{"compound": "Pb3SnS4", "space_group": "Pmm2", "system": "neutral Sn interstitial, 32-atom cell, from the pure elements", "method": "hybrid DFT (HSE06)", "remark": "doubtful: it includes the strain energy of another functional's geometry", "energy of formation [eV]": 3.15}
{"compound": "Cs2ZrO3", "space_group": "Cmcm", "system": "neutral H interstitial, 36-atom cell, from the pure elements", "method": "hybrid DFT (HSE06)", "remark": "doubtful: it includes the strain energy of another functional's geometry", "energy of formation [eV]": 2.48}
{"compound": "Ca5Ag", "space_group": "C2/m, no. 12", "system": "Vac(Ca)× defect (12-fold site), 36-atom cell, Ca-rich", "method": "PET-MAD-S 1.6 (machine-learned potential)", "energy of formation [eV]": 1.02}
{"compound": "La2Cu3AuAs4", "space_group": "P-4m2, no. 115", "system": "As(Cu)× defect (4-fold site), 40-atom cell, from the pure elements", "method": "hybrid DFT (HSE06)", "remark": "doubtful: it includes the strain energy of another functional's geometry", "energy of formation [eV]": 2.51}
{"compound": "ZrTiPt2Si2", "space_group": "R3m", "system": "neutral Pt vacancy (next to 4 Si, 1 Ti and 3 Zr), 24-atom cell, from the pure elements", "method": "hybrid DFT (HSE06)", "remark": "doubtful: it includes the strain energy of another functional's geometry", "energy of formation [eV]": 3.24}
{"compound": "NiNb2S6", "space_group": "C2/m, no. 12", "system": "Vac(S)× defect (next to 2 Nb and 1 Ni), 27-atom cell, from the pure elements", "method": "hybrid DFT (HSE06)", "remark": "doubtful: it includes the strain energy of another functional's geometry", "energy of formation [eV]": 2.41}
{"compound": "MgHfPt14", "space_group": "P4/mmm, no. 123", "system": "Vac(Pt)× defect (site 5 of 5), 32-atom cell, from the pure elements", "method": "hybrid DFT (HSE06)", "remark": "doubtful: it includes the strain energy of another functional's geometry", "energy of formation [eV]": 1.56}
{"compound": "La2YScO6", "space_group": "Pm, no. 6", "system": "Vac(O)× defect (site 3 of 6), 30-atom cell, from the pure elements", "method": "LAK", "remark": "doubtful: it includes the strain energy of another functional's geometry", "energy of formation [eV]": 6.65}
{"compound": "Sc2Zn2O5", "space_group": "P-3m1, no. 164", "system": "Vac(Zn)× defect, 36-atom cell, from the pure elements", "method": "DFT (PBEsol)", "energy of formation [eV]": 4.78}
{"compound": "CaPt2B2C", "space_group": "I4/mmm, no. 139", "system": "Pt(B)× defect, 30-atom cell, from the pure elements", "method": "PET-OMat-S (machine-learned potential)", "energy of formation [eV]": 3.04}
{"compound": "ordered In0.2Ga0.6Al0.2N", "space_group": "Imm2, no. 44", "system": "Vac(In)× defect, 50-atom cell, from the pure elements", "method": "SevenNet-l3i5+D3(BJ) (machine-learned potential)", "energy of formation [eV]": 5.48}
{"compound": "PbNbO3", "space_group": "Pm-3m, no. 221", "system": "Vac(Pb)× defect, 40-atom cell, from the pure elements", "method": "DFT (PBEsol)", "energy of formation [eV]": -1.64}